Relaxed structures from a DFT study of interstitial H next to interstitial H in Y2O3 (Ia-3)

They can include metastable forms, forms that only their symmetry keeps from distorting, and reference structures, such as a clean host or a free molecule. Many lattices were held, and may come from another functional. Learned potentials proposed many of the starting structures, and made any amorphous part.

A supercell with the defect (2 H, 96 O and 64 Y atoms, charge -1, net moment 1 μB), relaxed in HSE06:
162
Lattice="0 -10.6089 -10.6089 -10.6089 10.6089 0 10.6089 0 -10.6089" pbc="T T T"
O 6.796 -6.686 -20.175
O 9.567 -9.118 -19.842
O 1.376 -1.042 -19.727
Y 7.613 -5.283 -18.587
Y -2.301 0.003 -18.571
Y 5.308 -2.656 -18.226
Y 0 2.659 -18.219
O 9.23 -6.338 -17.41
O 3.921 -4.26 -17.401
O 1.39 1.063 -17.419
O 6.35 -6.792 -17.297
O 1.043 -3.813 -17.296
O -1.04 -1.485 -17.332
O 6.796 -3.923 -16.958
O -1.488 1.391 -16.979
O 3.808 -1.379 -16.948
Y 7.954 -7.616 -15.911
Y 0.011 -5.292 -15.9
Y 5.303 -5.306 -15.915
Y 2.632 -2.996 -15.892
Y -2.653 -2.293 -15.927
Y -5.291 0.011 -15.901
Y 0.008 0.005 -15.936
Y 5.303 -0.005 -15.913
Y 2.657 2.311 -15.914
O 3.818 -6.688 -14.869
O -1.48 -3.909 -14.874
O 9.117 -3.92 -14.869
O 1.474 -1.367 -14.865
O -3.804 1.375 -14.863
O -1.399 -0.998 -14.552
O 4.26 -3.813 -14.532
O -4.265 -1.481 -14.518
O 6.349 -1.492 -14.529
O 1.054 1.501 -14.544
O -1.046 3.824 -14.538
O 3.923 -9.566 -14.422
O 6.687 -6.349 -14.422
O 1.375 -4.254 -14.414
O 3.931 1.049 -14.426
Y 5.326 -7.978 -13.605
Y -0.086 -2.572 -13.541
Y -2.293 -5.317 -13.264
Y 2.993 -5.302 -13.265
Y 2.317 0.001 -13.26
Y 7.607 -0.003 -13.261
Y -2.303 5.306 -13.263
Y -2.931 -0.086 -13.181
Y 0.003 -7.962 -12.91
Y -5.318 -2.654 -12.902
Y 5.306 -2.654 -12.912
Y 0.006 2.662 -12.918
O 1.391 -6.369 -12.097
O -3.909 -4.265 -12.09
O 6.689 -4.259 -12.101
H -1.443 -1.443 -12.052
O -6.722 -1.04 -12.094
O 3.956 -1.036 -12.102
O -1.394 1.15 -12.121
O 1.385 4.265 -12.092
O 4.271 -6.801 -11.988
O -0.997 -3.943 -12.008
O 1.151 -1.511 -12.004
O -4.256 1.474 -11.977
O 6.35 1.487 -11.99
O 4.259 3.809 -11.987
O -1.041 6.801 -11.991
O 1.491 -9.233 -11.652
O 3.824 -3.929 -11.655
O 6.802 -1.382 -11.651
O 1.47 1.365 -11.666
O -1.485 -6.722 -11.65
O -3.943 -1.399 -11.607
O -1.493 3.956 -11.646
Y -2.572 -2.932 -10.695
Y -0.106 -0.106 -10.716
Y 2.659 -7.61 -10.609
Y -5.292 -5.291 -10.598
Y 0.004 -5.327 -10.601
Y 5.305 -5.306 -10.614
Y -7.962 -2.301 -10.607
Y 2.662 -2.309 -10.603
Y -5.327 0.008 -10.605
Y 5.308 -0.001 -10.608
Y -2.651 2.317 -10.608
Y 7.956 2.299 -10.611
Y 2.641 2.984 -10.612
Y 0.002 5.308 -10.611
Y -2.652 7.607 -10.612
O 1.502 -3.935 -9.556
O 3.815 1.378 -9.566
O -3.817 3.931 -9.56
O 1.492 6.684 -9.564
O -1.492 9.229 -9.576
O -1.511 -1.394 -9.459
O -6.809 1.39 -9.546
O 1.063 -6.809 -9.219
O -4.254 -3.804 -9.234
O -6.369 -1.488 -9.218
O 4.265 -1.482 -9.224
O -1.057 1.471 -9.244
O 1.043 3.815 -9.231
O -4.263 6.8 -9.236
O -1.367 -4.256 -9.136
O 1.365 -1.057 -9.139
O 6.685 1.046 -9.118
O -3.935 1.053 -9.108
O -6.679 4.267 -9.119
O 3.922 4.258 -9.119
O -1.381 6.35 -9.123
Y 0.001 -2.651 -8.293
Y -5.305 2.657 -8.298
Y 5.304 2.655 -8.305
Y -0.001 7.957 -8.311
Y 2.311 -5.305 -7.953
Y -7.609 0 -7.951
Y 2.984 -0.003 -7.968
Y -2.998 5.304 -7.962
Y 2.305 5.304 -7.954
Y -2.309 0.006 -7.947
Y -0.003 2.641 -7.625
Y -5.308 7.962 -7.611
O -3.929 -1.046 -6.785
O 1.379 1.043 -6.794
O -1.378 4.258 -6.8
O -6.679 6.35 -6.787
O -3.927 9.57 -6.797
O 1.049 -3.817 -6.678
O -1.036 -1.493 -6.653
O -6.342 1.49 -6.68
O 4.258 1.49 -6.687
O -4.259 3.822 -6.679
O 3.809 -1.378 -6.351
O 1.49 3.922 -6.351
O -3.812 6.689 -6.385
O -1.482 1.385 -6.344
O -9.118 3.93 -6.343
Y -0.005 -5.304 -5.307
Y -2.653 -2.303 -5.303
Y -0.001 0.001 -5.301
Y 2.655 2.304 -5.305
Y -2.647 2.999 -5.309
Y -5.286 5.323 -5.286
Y -7.961 7.61 -5.306
O 1.487 -1.381 -4.259
O -3.809 1.373 -4.264
O -6.787 3.93 -4.259
O 1.046 1.492 -3.925
O -1.039 3.812 -3.927
O -6.384 6.797 -3.92
H -3.853 6.761 -3.852
O -1.382 -1.042 -3.807
O -3.919 4.225 -3.813
O -9.236 6.346 -3.809
Y -0.003 -2.652 -3.002
Y -5.305 2.647 -2.999
Y 2.298 -0.001 -2.653
Y -7.61 5.301 -2.647
O -1.38 1.033 -1.492
O -9.576 9.117 -1.38
O -6.797 6.682 -1.039
Y -0.001 -0.001 -0.001
